AuCs2HCl6 in I4/mmm was studied in r²SCAN + SOC, where its band gap E_g including spin-orbit coupling (r2SCAN) equals 1.92 eV.

Within r2SCAN meta-GGA, Li6SeBr2Cl2 in C2/m is found to have a V/N of 23 A^3/atom.